DFT results

[r²SCAN+rVV10 with HSE06 band edges] MgBr2(0001) [P-3m1]/SnSe2(0001) [P-3m1] heterojunction: valence band lineup (MgBr2 measured from SnSe2) = -1.53 eV, conduction band lineup (MgBr2 measured from SnSe2) = 2.66 eV
[r²SCAN+rVV10] Cr2AlC(0001) [P6_3/mmc] on top of Ta2O5(100) [C2/c] (remark: this method failed a lab check: work of separation): interfacial work of separation = 2.50 J/m2
[r²SCAN+rVV10 with HSE06 band edges] LuPO4(100) [I4_1/amd]/InN(10-10) [P6_3mc] heterojunction: valence band lineup (LuPO4 measured from InN) = -2.82 eV, conduction band lineup (LuPO4 measured from InN) = 4.78 eV
[r²SCAN] orthorhombic CuMg2AlS4 (Pmn2_1): r2SCAN-calculated ε_inf = 4.72
[r²SCAN+rVV10 with HSE06 band edges] NaCl(100) [Fm-3m]/PrSF(001) [P4/nmm] heterojunction (remark: 4f levels left out): valence band lineup (NaCl measured from PrSF) = -2.07 eV, conduction band lineup (NaCl measured from PrSF) = 2.54 eV
[r²SCAN+rVV10 with HSE06 band edges] TiN(001) on MgAl2O4(001) (spinel structure): Schottky barrier Φ_n = 2.07 eV
[an estimate of the branch point (r²SCAN)] orthorhombic MgIn2SnN4 (Pmn2_1): charge neutrality level above the VBM = 1.63 eV
[r²SCAN+rVV10 with HSE06 band edges] Fm-3m RbCl(100) on Fd-3m Ge(100): valence band lineup (RbCl measured from Ge) = -3.77 eV, conduction band lineup (RbCl measured from Ge) = 1.85 eV
[r²SCAN+rVV10 with HSE06 band edges] Pnma SnSe(100) on Fd-3m Ge(111): valence band lineup (SnSe measured from Ge) = -0.833 eV, conduction band lineup (SnSe measured from Ge) = -0.521 eV
[r²SCAN+rVV10 with HSE06 band edges] P63mc CdS(11-20) on I-42d CuAlS2(110): valence band lineup (CdS measured from CuAlS2) = -0.833 eV, conduction band lineup (CdS measured from CuAlS2) = -1.78 eV
[r²SCAN] hexagonal Sc3InO (P6_3/mmc): largest atomic magnetic moment = 0.24 μB, μ_0M = 0.20 T, magnitude of the spin polarization at the Fermi level = 26 %, magnetic energy difference ΔE = E_other − E_FM (lowest-energy other order) = 12 meV per magnetic atom
[r²SCAN+rVV10] CdSe(100) [F-43m] on top of ZnGa2O4(100) [Fd-3m], lattice match 2: shortest interatomic distance across the interface = 2.29 Å, interface dipole potential = 0.780 eV
[r²SCAN+rVV10 with HSE06 band edges] Pm-3m Ti3AlN(100) on Pnma SrSnO3(010) (remark: this method failed a lab check: a barrier's change between two metals on one substrate): Schottky barrier Φ_n = 0.164 eV, Schottky barrier Φ_p = 3.41 eV
[r²SCAN] rhombohedral Hf2V2C3 (R-3m): ΔE_f = -0.73 eV per atom
[r²SCAN+rVV10 with HSE06 band edges] Pm-3m TmMg(111) on R-3m CdCl2(0001) (remark: this method failed a lab check: a barrier's change between two metals on one substrate; 4f levels left out): Schottky barrier Φ_n = 0.702 eV, Schottky barrier Φ_p = 4.16 eV
[r²SCAN+rVV10] Rh(001) on rutile-type SnO2(100): separation between the metal and substrate slabs = 1.57 Å
[r²SCAN+rVV10 with HSE06 band edges] TiO2(110) [P4_2/mnm]/Te(10-10) [P3_121] heterojunction, lattice match 2: valence band lineup (TiO2 measured from Te) = -3.00 eV, conduction band lineup (TiO2 measured from Te) = -0.0383 eV
[r²SCAN+rVV10] NaCl(110) [Fm-3m] on top of ZnO(11-20) [P6_3mc]: interfacial work of separation = 0.685 J/m2, shortest interatomic distance across the interface = 2.22 Å, interface dipole potential = -1.12 eV
[r²SCAN+rVV10] RbBr(100) [Fm-3m] on top of AgCd2GaS4(100) [Pmn2_1]: interfacial work of separation = 0.388 J/m2, shortest interatomic distance across the interface = 3.04 Å, interface dipole potential = -2.31 eV
[r²SCAN] TiAl on top of ZnSe(001): interfacial energy σ = 0.308 J/m2
[r²SCAN+rVV10 with HSE06 band edges] ZnO(11-20) [P6_3mc]/AlP(110) [F-43m] heterojunction: valence band lineup (ZnO measured from AlP) = -1.44 eV, conduction band lineup (ZnO measured from AlP) = -1.19 eV
[r²SCAN] Zn8TeSe2S5 (I-4): r2SCAN-calculated ε_inf = 6.01
[r²SCAN+rVV10 with HSE06 band edges] V2O5(001) [P2_1/m]/CdTe(110) [F-43m] heterojunction: valence band lineup (V2O5 measured from CdTe) = -2.61 eV, conduction band lineup (V2O5 measured from CdTe) = -1.07 eV
[r²SCAN+rVV10] Pm-3m BaZrO3(110) on Fd-3m Ge(110), fit 2: interfacial work of separation = 1.30 J/m2, shortest interatomic distance across the interface = 1.89 Å, interface dipole potential = -1.03 eV